Ba₂MgGe₂O₇ (space group P4̄2₁m, #113), point defect S(O) (next to 1 Ge), substitution level 1/14 | HSE | a-axis lattice constant: 8.449 angstrom | c-axis length: 5.720 angstrom | average nearest-neighbor distance at the doped site: 2.124 angstrom | per-atom volume change ΔV/V0: 4.135 %
Nb₅Te (space group Cmmm, #65) | r²SCAN | a-axis lattice constant: 4.587 angstrom | b lattice parameter: 13.77 angstrom | c-axis length: 3.514 angstrom
SrPtZn (space group Pnma, #62), point defect Cd(Zn), 25% Cd-doped | r²SCAN | a-axis lattice constant: 7.461 angstrom | b lattice parameter: 4.490 angstrom | c-axis length: 8.028 angstrom | average of the 4 shortest interatomic distances from the doping site: 2.817 angstrom | per-atom volume change ΔV/V0: 3.045 %
Zr3CAs (space group Cmcm) | r²SCAN | a-axis lattice constant: 3.516 angstrom | b lattice parameter: 11.19 angstrom | c-axis length: 8.781 angstrom | theoretical density: 6.931 g cm⁻³ | mean NN distance: 2.400 angstrom | shortest interatomic contact: 2.295 angstrom
YZr5Ti6Ir6 (space group Cm), middle pair | r²SCAN | a-axis lattice constant: 9.006 angstrom | b lattice parameter: 16.24 angstrom | c-axis length: 9.009 angstrom | shortest Y–Y distance: 5.254 angstrom
La₂Pd₂O₅ (space group P4₂/m, #84) | HSE | a-axis lattice constant: 6.696 angstrom | c-axis length: 5.605 angstrom | theoretical density: 7.543 g cm⁻³ | mean NN distance: 2.134 angstrom | shortest interatomic contact: 2.019 angstrom; vs experimental value: a = 6.686, c = 5.616 Å (powder), density 7.555 g/cm³ (powder, X-ray)
chalcopyrite AIS (space group I4̄2d, #122), point defect O(S), substitution level 1/16 | HSE | a-axis lattice constant: 5.885 angstrom | c-axis length: 11.20 angstrom | average of the 4 shortest interatomic distances from the doping site: 2.313 angstrom | per-atom volume change ΔV/V0: -2.326 %
HfSn₃O₈ (space group Cm, #8) | HSE | a-axis lattice constant: 15.16 angstrom | b lattice parameter: 3.191 angstrom | c-axis length: 10.67 angstrom
ZrTiNb2N4 (space group P3m1), P substituting for N (next to 3 Nb and 3 Ti), 1 in 16 | r²SCAN | a-axis lattice constant: 3.050 angstrom | c-axis length: 10.98 angstrom | average of the 6 shortest interatomic distances from the doping site: 2.346 angstrom | per-atom volume change ΔV/V0: 3.342 %
Ca2SnO4 (space group Pbam), Au substituting for Sn, 1 in 4 | r²SCAN | a-axis lattice constant: 5.767 angstrom | b lattice parameter: 9.626 angstrom | c-axis length: 3.290 angstrom | average of the 6 shortest interatomic distances from the doping site: 2.155 angstrom | per-atom volume change ΔV/V0: 0.188 %
BaRuO4F (space group C2/m) | GGA-PBEsol | a-axis lattice constant: 10.46 angstrom | b lattice parameter: 8.275 angstrom | c-axis length: 7.341 angstrom
V₂WB₆ (space group P6/mmm, #191), point defect Mo(V), substitution level 1/6 | r²SCAN | a-axis lattice constant: 5.241 angstrom | c-axis length: 3.117 angstrom | average of the 12 shortest interatomic distances from the doping site: 2.365 angstrom | per-atom volume change ΔV/V0: 1.319 %
Fe2MoMn (space group Immm) | GGA-PBEsol | a-axis lattice constant: 4.069 angstrom | b lattice parameter: 4.071 angstrom | c-axis length: 5.760 angstrom | theoretical density: 9.140 g cm⁻³ | mean NN distance: 2.492 angstrom | average distance between Mo and its 8 nearest neighbours: 2.493 angstrom
Ba3SSe2 (space group C2/c) | r²SCAN | a-axis lattice constant: 8.053 angstrom | b lattice parameter: 13.95 angstrom | c-axis length: 8.047 angstrom
ScPd₆Ge₂ (space group P6̄2m, #189) | r²SCAN | a-axis lattice constant: 7.245 angstrom | c-axis length: 3.056 angstrom | theoretical density: 9.907 g cm⁻³ | mean NN distance: 2.578 angstrom | average distance between Ge and its 11 nearest neighbours: 2.752 angstrom
SnGe₂Si₉ (space group Cm, #8), point defect In(Sn), substitution level 1/4 | r²SCAN | a-axis lattice constant: 17.29 angstrom | b lattice parameter: 3.904 angstrom | c-axis length: 7.885 angstrom | average of the 4 shortest interatomic distances from the doping site: 2.546 angstrom | per-atom volume change ΔV/V0: -0.082 %
Cd₇Se₆Te (space group R3m, #160), point defect Cu(Cd) (site 5 of 7), substitution level 1/21 | r²SCAN | a-axis lattice constant: 4.349 angstrom | c-axis length: 74.91 angstrom | average of the 4 shortest interatomic distances from the doping site: 2.449 angstrom | per-atom volume change ΔV/V0: -1.637 %
orthorhombic perovskite lead zirconium oxide (space group Pbam, #55), point defect Ga(Pb) (8-fold site), substitution level 1/8 | HSE | a-axis lattice constant: 5.901 angstrom | b lattice parameter: 11.77 angstrom | c-axis length: 8.196 angstrom | average of the 8 shortest interatomic distances from the doping site: 2.649 angstrom | per-atom volume change ΔV/V0: -0.661 %
TaVAl₆ (space group P4/mmm, #123), point defect Hf(Ta), substitution level 1/4 | r²SCAN | a-axis lattice constant: 3.802 angstrom | c-axis length: 8.411 angstrom | average of the 12 shortest interatomic distances from the doping site: 2.830 angstrom | per-atom volume change ΔV/V0: 1.061 %
MgYPt₂Si₂ (space group P3̄m1, #164) | r²SCAN | a-axis lattice constant: 4.218 angstrom | c-axis length: 6.802 angstrom | theoretical density: 8.867 g cm⁻³ | mean NN distance: 2.615 angstrom | shortest interatomic contact: 2.435 angstrom
2H-tungsten telluride, point defect Ru(W), substitution level 1/8 | r2SCAN+rVV10 | a-axis lattice constant: 3.550 angstrom | c-axis length: 14.12 angstrom | average of the 6 shortest interatomic distances from the doping site: 2.675 angstrom | per-atom volume change ΔV/V0: 0.297 %
epsilon-InSe (space group P-6m2), Sn substituting for Se (site 1 of 2), 1 in 16 | r2SCAN+D3(BJ) | a-axis lattice constant: 4.045 angstrom | c-axis length: 16.83 angstrom | average of the 3 shortest interatomic distances from the doping site: 2.841 angstrom | per-atom volume change ΔV/V0: 0.817 %
Mn₂Co₃Ni₃ (space group P4mm, #99), point defect Cu(Co) (next to 4 Co, 4 Mn and 4 Ni), 16.7% Cu-doped | GGA-PBEsol | a-axis lattice constant: 3.496 angstrom | c-axis length: 6.914 angstrom | average of the 12 shortest interatomic distances from the doping site: 2.467 angstrom | per-atom volume change ΔV/V0: 0.403 %
AcOCl (actinium oxychloride) (space group P4/nmm, #129) | r²SCAN | a-axis lattice constant: 4.258 angstrom | c-axis length: 7.141 angstrom | theoretical density: 7.144 g cm⁻³ | mean NN distance: 2.734 angstrom | average distance between Cl and its 18 nearest neighbours: 3.618 angstrom; vs experimental value: a = 4.24, c = 7.07 Å (PbFCl type, X-ray diffraction), density 7.23 g/cm³ (tetragonal)